{"formula": "amorphous InGaZnO4 (cooled at 3 K/ps)", "case": "In atom (bonded to 6 O; 3.90 Å from the defect) at an O vacancy holding one H (charge +1; as H on metal; the missing O was bonded to 1 In, 1 Ga and 1 Zn; nearest metals In at 1.7 Å, Ga at 2.1 Å, Zn at 2.2 Å, Zn at 2.8 Å and Ga at 3.0 Å)", "xc": "HSE06 on r2SCAN geometries", "remark": "such values missed their lab check, which had only other elements; a learned potential made the glass", "C_Q (e²qQ/h) of ¹¹⁵In [MHz]": 171}